{"compound": "otherwise Cl-passivated Si(001)-2×1 surface", "system": "reaction GeH3C4H9(g) → GeH2C4H9* + H* (dissociative adsorption) at the two atoms of one dimer (bare Si and bare Si), 2.36 nm² simulation cell", "method": "rev-vdW-DF2//r2SCAN+rVV10", "remark": "r2SCAN+rVV10 missed its lab check on barriers", "E_a (relative to the adsorbed state) [eV]": 0.30, "apparent activation energy (TS relative to the separated reactants) [eV]": -0.73, "reverse barrier height E_b,rev [eV]": 1.48, "ΔE‡_overall, largest rise from any state to a subsequent one [eV]": 0.30}
{"compound": "InGaZnO4", "space_group": "P2/m", "system": "Hf on In's site next to a vacancy of Zn, Ga and Zn ordered in rows, charge 0, spin 1/2, on the In site with 6 O at a mean 2.19 Å, about C1 symmetry, nucleus: Ga with 4 O at 1.84 to 1.88 Å, 2.42 Å from the atom with the most spin", "method": "HSE", "remark": "this charge is never the stable one; the isotropic part lacks core polarization", "gallium-69 contact hyperfine constant [MHz]": -55.4, "b(⁶⁹Ga) (axial hf term, A∥ = a + 2b) [MHz]": 1.03}
{"compound": "the gas-phase reaction MoF6 + H2 → MoHF5 + HF", "method": "r2SCAN-D4//PBE0-D3(BJ)", "remark": "not checked against measurements", "one-step activation enthalpy at 298 K relative to the separated reactants [kJ mol⁻¹]": 159.3}
{"compound": "IrAl", "space_group": "Pm-3m", "system": "O trapped at a vacancy of Ir, O next to 4 Al and 1 Ir", "method": "RPBE on rescaled r2SCAN geometries", "remark": "not checked against measurements; the real crystal is probably full of vacancies, unlike this ideal one", "interstitial O–vacancy binding energy without zero-point correction (positive = attractive) [eV]": 2.47, "energy released when the vacancy captures an interstitial O atom (positive if exothermic, with r²SCAN zero-point correction) [eV]": 2.50}
{"compound": "clean Si(001)-2×1, strained by −3.0% in its plane", "system": "reaction Pb (adatom) + Si (top layer) → Pb (top layer) + Si (adatom) (an adatom's exchange into the top layer), 2.22 nm² cell", "method": "transition-state theory on HSE06-D3(BJ)//r2SCAN+rVV10", "remark": "not checked against measurements; a structure isn't fully relaxed", "log10 of the rate constant in s⁻¹ at 400 °C": 1.3, "log10 of the rate constant in s⁻¹ at 600 °C": 3.9, "log10 of the rate constant in s⁻¹ at 800 °C": 5.6, "log10 of the rate constant in s⁻¹ at 1000 °C": 6.8}
{"compound": "monoclinic HfO2", "space_group": "P21/c", "system": "Ti on Hf's site next to a vacancy of O, charge 0, spin 1, on the O site with 3 Hf at a mean 2.08 Å, about C1 symmetry, nucleus: Ti with 6 O at 2.04 to 2.26 Å, part of the defect and with the most spin", "method": "DD-PBE0 on HSE06 geometries", "remark": "transition-metal guests' couplings missed their lab check; the orbital term is left out, and may be large", "axial component of the ⁴⁷Ti hyperfine tensor, (A∥ − a_iso)/2 [MHz]": 8.55}
{"compound": "amorphous In-Ga-Zn oxide (In:Ga:Zn = 3:1:1)", "system": "O atom (bonded to 2 In and 1 Ga; 3.80 Å from the defect) at an O vacancy holding one H (charge -1; as H on metal; the missing O was bonded to 2 In and 1 Zn; nearest metals Ga at 1.1 Å, Zn at 1.8 Å, Zn at 2.0 Å, In at 3.3 Å and Zn at 3.4 Å)", "method": "r²SCAN", "remark": "such values missed their lab check; a learned potential made the glass; it may ionize in a larger cell; metals trap two of the electrons, and in HSE06 such forms are almost never as stable as charge +1", "¹⁷O NMR quadrupolar coupling parameter C_Q [MHz]": 2.92, "η (EFG)": 0.60}
{"compound": "SiO2(0001) (α-quartz, 9.7 geminal SiOH/nm²)", "system": "ordered monolayer of the aminosilane C8H21NSi (O-H* + R-SiMe2(NMe2) → O-SiMe2R* + HNMe2, R = butyl), coverage 3.25 molecules nm⁻², 2 per surface cell", "method": "optB88-vdW on rev-vdW-DF2 geometries", "remark": "not checked against measurements", "reaction energy per molecule relative to the uncoated surface and gas-phase molecules (negative = favorable) [eV]": -0.72}